First-principles data

Crystal, Case, Theory, Remark, Result
gas-phase silylation reaction RhCl(PF3)2 + SiHCl3 → Rh(SiCl3)(PF3)2 + HCl, -, PW6B95-D3(BJ)//ωB97X-D3(BJ), not checked against measurements, "ΔH_TS (298 K, singlet, step 1 of 2, vs. separated reactants) -53.8 kJ mol⁻¹"
gas-phase ligand exchange Sc(Me-amd)Cp2 + SiH2Cl2 → ScCp2Cl + SiH2ClN(C(CH3)(NCH3))(CH3), "Me-amd: N,N'-dimethylacetamidinate", PBE0-D3(BJ)//ωB97X-D3(BJ), not checked against measurements, "ΔH_TS (298 K, singlet, step 1 of 2, vs. separated reactants) -12.9 kJ mol⁻¹"
gas-phase ligand exchange Ni(Me-amd)2 + BH3 → NiH(Me-amd) + BH2N(C(CH3)(NCH3))(CH3), "Me-amd: N,N'-dimethylacetamidinate", ωB97M-V//ωB97X-D3(BJ), not checked against measurements; spin-contaminated, "ΔH_TS (298 K, singlet, step 2 of 2, vs. separated reactants) -101.1 kJ mol⁻¹"
the gas-phase insertion HfF4 + SiF2 → Hf(SiF3)F3, -, ωB97M-V//ωB97X-D3(BJ), "this method missed its lab check on activation energies; a lower saddle may exist; part of the path wasn't followed, so the barrier may be higher; a far lower saddle may exist", "ΔH_TS (298 K, singlet, step 2 of 2, vs. separated reactants) -5.4 kJ mol⁻¹"
bimolecular gas-phase exchange RhF6 + SiCl4 → RhClF5 + SiCl3F, -, ωB97M-V//ωB97X-D3(BJ), not checked against measurements, "transition-state enthalpy (298 K, quartet, step 1 of 2) relative to infinitely separated reactants -66.2 kJ mol⁻¹"
bimolecular gas-phase exchange Co(CH2CHCH2)(CO)3 + BCl3 → CoCl(CO)3 + BCl2CH2CHCH2, -, PW6B95-D3(BJ)//ωB97X-D3(BJ), "not checked against measurements; part of the path wasn't followed, so the barrier may be higher", "ΔH_TS (298 K, singlet, step 1 of 2, vs. separated reactants) 68.3 kJ mol⁻¹"
bimolecular gas-phase exchange ReCl5 + BH3 → ReHCl4 + BH2Cl, -, ωB97M-V//ωB97X-D3(BJ) (ωB97X-V for some structures), not checked against measurements; strong spin-orbit coupling is left out, enthalpy of the transition state at 298 K relative to the separated reactants for step 1 of 2 on the triplet pathway -7.2 kJ mol⁻¹
the gas-phase ligand exchange Ir(EtCp)(CO)2 + AlH3 → IrH(CO)2 + AlH2(EtCp), -, r²SCAN-D4//ωB97X-D3(BJ), not checked against measurements; one step's saddle wasn't found in DFT, "ΔH_TS (298 K, singlet, step 1 of 2, vs. separated reactants) 16.7 kJ mol⁻¹"
gas-phase ligand exchange Pt(acac)2 + Al(CH3)2Cl → Pt(acac)Cl + Al(acac)(CH3)2, acac: acetylacetonate, PBE0-D3(BJ)//ωB97X-D3(BJ), not checked against measurements, "ΔH_TS (298 K, singlet, step 1 of 2, vs. separated reactants) -9.7 kJ mol⁻¹"
bimolecular gas-phase exchange RuHF4 + AlH3 → RuH2F3 + AlH2F, -, PBE0-D3(BJ)//ωB97X-D3(BJ) (ωB97X-V for some structures), "not checked against measurements; the saddle lies below the separated products; part of the path wasn't followed, so the barrier may be higher", "transition-state enthalpy at 298 K (relative to the separated reactants, quartet path) -136.8 kJ/mol"
the gas-phase protolysis Pt(CH3)3Cp + HI → Pt(CH3)2CpI + CH4, -, ωB97M-V//ωB97X-D3(BJ), this method missed its lab check on activation energies, "ΔH_TS (298 K, singlet, step 2 of 2, vs. separated reactants) 82.5 kJ mol⁻¹"
reaction Hf(N(CH3)2)4(g) + SiH2Cl2(g) → Hf(N(CH3)2)3(SiHCl2)(g) + HN(CH3)2(g), -, r²SCAN-D4//ωB97X-D3(BJ), "not checked against measurements; part of the path wasn't followed, so the barrier may be higher", "ΔH_TS (298 K, singlet, step 2 of 2, vs. separated reactants) 44.4 kJ mol⁻¹"
the gas-phase ligand exchange TiF4 + SnCl4 → TiClF3 + SnCl3F, -, r²SCAN-D4//ωB97X-D3(BJ), not checked against measurements, "ΔH_TS (298 K, singlet, step 1 of 2, vs. separated reactants) 19.0 kJ mol⁻¹"
gas-phase reaction Ru(C2H5)Cp(CO)2 + SiH3OH → Ru(OSiH3)Cp(CO)2 + C2H6, "second reactant: a molecular model of a lone silanol, in its smallest model; surface modeled: silica", r²SCAN-D4//ωB97X-D3(BJ), not checked against measurements, "ΔH_TS (298 K, singlet, step 2 of 2, vs. separated reactants) 79.3 kJ mol⁻¹"
gas-phase silylation reaction IrCl(CO)3 + SiH2Cl2 → Ir(SiHCl2)(CO)3 + HCl, -, PBE0-D3(BJ)//ωB97X-D3(BJ), not checked against measurements, "ΔH_TS (298 K, singlet, step 1 of 2, vs. separated reactants) 8.3 kJ mol⁻¹"
the gas-phase ligand exchange Nb(CH3)3Cl2 + Zn(C2H5)2 → Nb(C2H5)(CH3)3Cl + Zn(C2H5)Cl, -, PBE0-D3(BJ)//ωB97X-D3(BJ), "not checked against measurements; DFT didn't confirm the whole path; a lower saddle may exist; part of the path wasn't followed, so the barrier may be higher", enthalpy of the singlet transition state relative to the separated reactants at 298 K 17.9 kJ mol⁻¹
gas-phase protolysis Ru(dmpd)2 + HI → Ru(dmpd)I + Hdmpd, "Hdmpd: 2,4-dimethyl-1,3-pentadiene, dmpd: 2,4-dimethylpentadienyl", r²SCAN-D4//ωB97X-D3(BJ), the same calculation in ωB97M-V missed its lab check on activation energies, "ΔH_TS (298 K, singlet, step 2 of 2, vs. separated reactants) -0.1 kJ mol⁻¹"
gas-phase oxidative addition Ru(acac)2(CO) + N2H4 → Ru(acac)2(NH2)2(CO), acac: acetylacetonate, r²SCAN-D4//ωB97X-D3(BJ), the same calculation in ωB97M-V missed its lab check on activation energies; spin-contaminated, "ΔH_TS (298 K, singlet, step 2 of 2, vs. separated reactants) 62.8 kJ mol⁻¹"
the gas-phase reaction Al(CH3)3 + Si(OH)3(Si(OH)3) → Al(Si(OH)3)(CH3)2 + Si(OH)3(CH3), "second reactant: a molecular model of an oxygen vacancy, which is an Si-Si bond; surface modeled: silica", r²SCAN-D4//ωB97X-D3(BJ), "not checked against measurements; another of the model's groups binds in the highest saddle, which may lie too low", "ΔH_TS (298 K, singlet, step 2 of 2, vs. separated reactants) -38.3 kJ mol⁻¹"
"gas-phase reaction of the precursor Ir(hfac)(CO) with the co-reactant CH4, giving IrH(hfac)(CH3)(CO) by oxidative addition", hfac: hexafluoroacetylacetonate, PW6B95-D3(BJ)//ωB97X-D3(BJ), the same calculation in ωB97M-V missed its lab check on activation energies, "ΔH_TS (298 K, singlet, step 2 of 2, vs. separated reactants) -85.3 kJ mol⁻¹"
bimolecular gas-phase exchange HfCl4 + In(CH3)3 → Hf(CH3)Cl3 + In(CH3)2Cl, -, PW6B95-D3(BJ)//ωB97X-D3(BJ), not checked against measurements, "ΔH_TS (298 K, singlet, step 2 of 2, vs. separated reactants) -29.3 kJ mol⁻¹"
bimolecular gas-phase exchange MoI4 + BCl3 → MoClI3 + BCl2I, -, ωB97M-V//ωB97X-D3(BJ), not checked against measurements, enthalpy of the transition state at 298 K relative to the separated reactants for step 1 of 2 on the triplet pathway 14.0 kJ mol⁻¹
the gas-phase ligand exchange ZrCl4 + SiF4 → ZrCl3F + SiClF3, -, r²SCAN-D4//ωB97X-D3(BJ), "not checked against measurements; part of the path wasn't followed, so the barrier may be higher", enthalpy of the singlet transition state relative to the separated reactants at 298 K 61.9 kJ mol⁻¹
oxygen-transfer redox reaction CuI(g) + N2O(g) → CuOI(g) + N2(g), -, PW6B95-D3(BJ)//ωB97X-D3(BJ), the same calculation in ωB97M-V missed its lab check on activation energies; a far lower saddle may exist, enthalpy of the transition state at 298 K relative to the separated reactants for step 2 of 2 on the triplet pathway 149.6 kJ mol⁻¹
gas-phase ligand metathesis Ni(acac)2 + SiCl4 → Ni(acac)Cl + SiCl3OC(CH3)(CHC(CH3)(O)), acac: acetylacetonate, r²SCAN-D4//ωB97X-D3(BJ), not checked against measurements; a ground state's spin is unsure, enthalpy of the transition state at 298 K relative to the separated reactants for step 1 of 2 on the triplet pathway 3.3 kJ mol⁻¹
the gas-phase ligand exchange Ni(CH2CHCH2)Cp + Al(C2H5)3 → Ni(C2H5)Cp + Al(CH2CHCH2)(C2H5)2, -, ωB97M-V//ωB97X-D3(BJ), not checked against measurements; spin-contaminated, "ΔH_TS (298 K, singlet, step 1 of 2, vs. separated reactants) 28.3 kJ mol⁻¹"
the gas-phase ligand exchange Ir(hfac)(CO)2 + Zn(C2H5)2 → Ir(C2H5)(CO)2 + Zn(C2H5)(hfac), hfac: hexafluoroacetylacetonate, PBE0-D3(BJ)//ωB97X-D3(BJ), "not checked against measurements; DFT didn't confirm the whole path; part of the path wasn't followed, so the barrier may be higher", enthalpy of the singlet transition state relative to the separated reactants at 298 K 18.3 kJ mol⁻¹
oxidative addition reaction RhCl(CO) + Cl2 → RhCl3(CO) in the gas phase, -, PW6B95-D3(BJ)//ωB97X-D3(BJ), "the same calculation in ωB97M-V missed its lab check on activation energies; DFT didn't confirm the whole path; spin-contaminated; a lower saddle may exist; part of the path wasn't followed, so the barrier may be higher", enthalpy of the singlet transition state relative to the separated reactants at 298 K -66.8 kJ mol⁻¹
gas-phase reaction RuCp2 + Si(NH2)(OSiH3)3 → Ru(NH2)Cp + Si(OSiH3)3(cyclo[CHCHCHCHCH]), second reactant: a molecular model of an amino group on oxide; surface modeled: silicon oxynitride, r²SCAN-D4//ωB97X-D3(BJ), "not checked against measurements; another of the model's groups binds in the highest saddle, which may lie too low", "ΔH_TS (298 K, singlet, step 2 of 2, vs. separated reactants) 232.9 kJ mol⁻¹"